First-principles data

- SrSnF2I2, two-dimensional crystal: GGA-PBEsol (remark: doubtful) IP 6.2 eV
- PbRu3O8 in C2/m, uniaxial [001] strain of -1%: GGA-PBEsol longest center-to-vertex distance in the O coordination polyhedron 2.357 Å, average transverse strain 0.460 %
- FePtNi2 in Pmm2: EAM (force field) volume per atom 11 A^3/atom
- CoPd3Cu2Sn6 in P-3m1, on the lattice of CoAg3Cu2Sn6: DFT-LDA D(E) averaged from about 0.4 eV below to about 0.4 eV above EF 0.521 states/eV per atom
- ordered Mo0.5W0.5S2 in P-6m2: GFN1-xTB (tight binding) (remark: doubtful: it relaxed to a cell whose proportions differ from the given one's by over 8%) hole effective mass (harmonic mean over directions) 0.727 m_0
- hafnium oxide (HfO2) in Pnma: GLLB-SC (remark: doubtful) hole effective mass (harmonic mean over directions) 4.209 m_0
- ordered W0.5Mo0.5Se0.5TeS0.5 in P3m1, +1.5% (0001) biaxial strain: DFT-LDA hole effective mass (harmonic mean over directions) 0.961 m_0
- Cu2CdSnO4 in C2/m, (100) biaxial strain, ε∥ = -3.6%, ε⊥ = 0: PBE+D3 strain energy 25.44 meV per atom, average in-plane stress (tensile positive) -8.521 GPa